[phonons at Γ and the response to a field (r²SCAN)] RbSn3Sb3 (Cmc21, no. 36): total (electronic + ionic) dielectric constant passed to AMSET = 14.8, effective energy of the polar optical phonons = 9 meV
[r²SCAN] radium oxide (P63/mmc, no. 194): volumetric mass density = 8.86 g/cm3, energy relative to competing phases = -544 meV per atom, cohesive energy Ec = 4.68 eV/atom
[r²SCAN] Li2MgTa2Nb2O8 (Pm, no. 6), (0 0 1)-oriented surface (remark: may be polar): surface energy per unit area = 1.82 J m⁻²
[HSE06] ScAl2N3 (Cmc21): computed minimum vertical gap between the valence and conduction bands = 4.19 eV
[G0W0 from r²SCAN] TaMo (Pm-3m, no. 221): excited-electron lifetime at 2 eV from one-shot GW = 17.5 fs, G₀W₀ IMFP for 2 eV electrons = 10.8 nm, G₀W₀ IMFP for 5 eV electrons = 1.5 nm, hot-hole lifetime at 2 eV (G0W0) = 4.4 fs, inelastic mean free path (IMFP) of 2 eV holes from G₀W₀ = 1.5 nm
[r²SCAN] Cu2SiTe3 (Cmc21, no. 36), (1 1 0)-oriented surface: surface energy per unit area = 0.32 J m⁻²
[r²SCAN+U] CuTi2O5 (C2/c, no. 15): largest site-resolved magnetic moment = 0.71 μB, magnetization = 0.00 T, ferromagnetic stabilization energy relative to the lowest competing magnetic order = -13 meV per magnetic atom
[r²SCAN+rVV10] Mg2InPSe2 (P3m1, no. 156): volumetric mass density = 3.75 g/cm3, energy relative to competing phases = 55 meV per atom, cohesive energy Ec = 3.58 eV/atom
[r²SCAN+rVV10] Er2GaSi (Pmc21, no. 26) (remark: 4f levels left out): computed bandgap = 0.00 eV
[HSE06] ZnAl3ZrN5 (P21, no. 4): maximum directional lattice thermal conductivity κ_lat at room temperature (BTE with HSE06 force constants) = 28.41 W/mK
[Meep, on r²SCAN with the gap of HSE06] Ge2MoN4 (P63/mmc, no. 194): wire-grid polarisation extinction ratio for 193 nm light = 31.1 dB, wire-grid transmission for the passed polarisation at 193 nm = 26 %
[r²SCAN] Ti4Os3 (R-3, no. 148): E_form = -0.70 eV/atom
[r²SCAN+U] SmCuO3 (R-3c, no. 167): E_form = -2.25 eV/atom
[r²SCAN] Li2BeGeS4 (Pc, no. 7): net magnetic moment μ = 0.00 μB per atom
[anisotropic Eliashberg theory in r²SCAN] Sc6O5N (C2/m, no. 12): anisotropic Eliashberg Tc (r2SCAN) = 3.5 K
[r²SCAN+rVV10] In6HfS8 (Fm-3m): smallest principal plasma frequency ħω_p = 3.94 eV, plasma frequency anisotropy ωp,mid/ωp,max along the principal axes = 1, flat-surface absorptance averaged over the solar spectrum = 52 %, visible light transmittance of a film 10 nm thick = 52 %, Q_LSP (−ε′/ε″) at 633 nm = 0.00, reflectance at 633 nm = 31 %